DFT-PBEsol predicts that wurtzite AlSb (space group P63mc) has an elastic constant C33 of 110.0 GPa and an elastic constant C44 of 22.56 GPa. DFT-PBE gives rhombohedral CsRbF2 (space group R-3m, No. 166) an elastic constant C33 of 35.39 GPa, an elastic constant C44 of 13.43 GPa, a Poisson's ratio (Hill average) of 0.286, a longitudinal speed of sound in a polycrystal of 3.048 km/s, a transverse speed of sound in a polycrystal of 1.668 km/s and an elastic Debye temperature of 186.7 K. DFT-PBEsol gives defect chalcopyrite CdIn2Te4 an elastic constant C33 of 39.28 GPa, an elastic constant C44 of 20.27 GPa, a Poisson's ratio (Hill average) of 0.268, a longitudinal speed of sound in a polycrystal of 2.775 km/s, a transverse speed of sound in a polycrystal of 1.563 km/s and an elastic Debye temperature of 159.0 K. GFN1-xTB (tight binding) gives trigonal GeSi4C5 (space group P3m1, No. 156) (with the lattice vectors of SnSi4C5) an elastic constant C33 of 410.8 GPa and an elastic constant C44 of 109.5 GPa. DFT-PBEsol gives trigonal Zn6Se5Te (space group P3m1, No. 156) an elastic constant C33 of 119.4 GPa, an elastic constant C44 of 22.44 GPa, a Poisson's ratio (Hill average) of 0.308, a longitudinal speed of sound in a polycrystal of 4.237 km/s, a transverse speed of sound in a polycrystal of 2.233 km/s and an elastic Debye temperature of 260.4 K. DFT-PBE gives rhombohedral LiBiO3 (space group R-3c, No. 167) an elastic constant C33 of 157.4 GPa and an elastic constant C44 of 75.84 GPa. DFT-PBEsol predicts that hexagonal Ni2Sn (space group P63/mmc, No. 194) has an elastic constant C33 of 310.9 GPa, an elastic constant C44 of 30.13 GPa, a Poisson's ratio (Hill average) of 0.382, a longitudinal speed of sound in a polycrystal of 4.840 km/s, a transverse speed of sound in a polycrystal of 2.118 km/s and an elastic Debye temperature of 299.3 K. DFT-PBEsol predicts that tetragonal Ba2TiO4 (space group I4/mmm, No. 139) has an elastic constant C33 of 184.8 GPa and an elastic constant C44 of 43.51 GPa.